Computed values

hcp elemental ruthenium [P6₃/mmc, No. 194], B at an interstitial site, at the global minimum of its migration energy profile | DFT (PBEsol) (remark: this method missed its lab check) | algebraically smallest eigenvalue of P_ij, the elastic dipole tensor (positive if the crystal expands) 18.0 eV | intermediate eigenvalue of the elastic dipole tensor (positive for lattice expansion) 18.0 eV | P_1 (elastic dipole principal values ordered P_1 ≥ P_2 ≥ P_3, positive for dilatation of the crystal) 19.9 eV
indium gallium zinc oxide [P2/m, No. 10], F-F pair (Fᵢ–F_{O}), no cation disorder, lowest-energy defect geometry at each charge | HSEsol (remark: the supercell may bias an open shell's anisotropy; not checked against measurements) | algebraically smallest eigenvalue of P_ij, the elastic dipole tensor, in the +1 charge state with E_F at the valence-band edge (positive if the crystal expands) 11.8 eV | middle of the three eigenvalues of the elastic dipole P, charge state q = +1, Fermi level pinned at the VBM, P > 0 for expansion 14.3 eV | largest principal value of the elastic dipole tensor in charge state +1 with the Fermi level at the VBM (positive for lattice expansion) 17.0 eV
bixbyite diindium trioxide [Ia3̄, No. 206], H-Al pair (Hᵢ–Al_{In}), ground-state configuration in each charge state | DD-r2SCAN (remark: not checked against measurements) | algebraically smallest eigenvalue of P_ij, the elastic dipole tensor, in the +1 charge state with E_F at the valence-band edge (positive if the crystal expands) -11.1 eV | middle of the three eigenvalues of the elastic dipole P, charge state q = +1, Fermi level pinned at the VBM, P > 0 for expansion -9.5 eV | largest principal value of the elastic dipole tensor in charge state +1 with the Fermi level at the VBM (positive for lattice expansion) -7.0 eV
C [Fd-3m], Al on C's site next to O on C's site, in its lowest form at each charge | DD-r2SCAN | algebraically smallest eigenvalue of P_ij, the elastic dipole tensor, in the -1 charge state with E_F at the valence-band edge (positive if the crystal expands) 10.3 eV | middle of the three eigenvalues of the elastic dipole P, charge state q = -1, Fermi level pinned at the VBM, P > 0 for expansion 28.6 eV | largest principal value of the elastic dipole tensor in charge state -1 with the Fermi level at the VBM (positive for lattice expansion) 60.7 eV
ferroelectric orthorhombic hafnium(IV) oxide, O-H pair (Oᵢ–Hᵢ), ground-state configuration in each charge state | DD-r2SCAN (remark: not checked against measurements) | algebraically smallest eigenvalue of P_ij, the elastic dipole tensor, in the -3 charge state with E_F at the valence-band edge (positive if the crystal expands) 4.5 eV | middle of the three eigenvalues of the elastic dipole P, charge state q = -3, Fermi level pinned at the VBM, P > 0 for expansion 19.1 eV | largest principal value of the elastic dipole tensor in charge state -3 with the Fermi level at the VBM (positive for lattice expansion) 27.2 eV
fcc iridium [Fm3̄m, No. 225], vacancy-Ru pair (Vac_{Ir}–Ru_{Ir}), at the global minimum of its migration energy profile | RPBE (remark: a rival form or path lies close; the same calculation in PBEsol missed its lab check) | algebraically smallest eigenvalue of P_ij, the elastic dipole tensor (positive if the crystal expands) -13.0 eV | intermediate eigenvalue of the elastic dipole tensor (positive for lattice expansion) -13.0 eV | P_1 (elastic dipole principal values ordered P_1 ≥ P_2 ≥ P_3, positive for dilatation of the crystal) -12.8 eV
rutile GeO2 [P42/mnm], interstitial N, in the lowest form on its migration path | hybrid DFT (HSE06) (remark: not checked against measurements) | algebraically smallest eigenvalue of P_ij, the elastic dipole tensor, in the +1 charge state with E_F at the valence-band edge (positive if the crystal expands) 2.9 eV | middle of the three eigenvalues of the elastic dipole P, charge state q = +1, Fermi level pinned at the VBM, P > 0 for expansion 21.3 eV | largest principal value of the elastic dipole tensor in charge state +1 with the Fermi level at the VBM (positive for lattice expansion) 35.3 eV
beta-Ga2O3 [C2/m], Mn on Ga's site, in its lowest form at each charge | DD-r2SCAN (remark: the supercell may bias an open shell's anisotropy; not checked against measurements) | lowest principal value of the force dipole tensor at defect charge q = 0 (positive when it dilates the crystal) -0.2 eV | intermediate eigenvalue of the elastic dipole tensor in charge state 0 (positive for lattice expansion) 1.1 eV | maximum eigenvalue of the elastic dipole tensor P_ij for q = 0 (positive = expansive) 5.3 eV